With binary-encounter-Bethe (BEB) theory on Hartree-Fock orbitals with an ωB97M-V threshold, we obtain for gaseous AlH2(OtBu) (name: (tert-butoxo)dihydridoaluminium) (remark: not checked against measurements) a k_ion (Maxwellian electrons, k_BT = 2 eV) of 2.4e-16 m³/s, a k_ion (Maxwellian electrons, k_BT = 3 eV) of 2.3e-15 m³/s, a k_ion (Maxwellian electrons, k_BT = 5 eV) of 1.7e-14 m³/s and a k_ion (Maxwellian electrons, k_BT = 10 eV) of 9.8e-14 m³/s.

With transition-state theory on optB88-vdW//r²SCAN+rVV10, we obtain for the reaction RuO4 → RuO4* (between the inhibitors) at a full inhibitor layer of butanoic acid (bound by nPrCOOH → C4H7O2* + ½ H2; 6.1 per nm²) on clean (111) facet of Cu (cell footprint 1.48 nm², gas pressure set to 10 Pa) (remark: not checked against measurements; from a constrained structure, not a true saddle; the adsorbed precursor is ionized, so this holds only at about one per cell; the inhibitors move aside, over an unknown barrier; the top may be a constrained point on the way into the layer; with estimated vibrations) a lg(r_net / s⁻¹) per site, competing pathways excluded, T = 150 °C of -13.6, a lg(r_net / s⁻¹) per site, competing pathways excluded, T = 250 °C of -10.9 and a lg(r_net / s⁻¹) per site, competing pathways excluded, T = 350 °C of -9.0.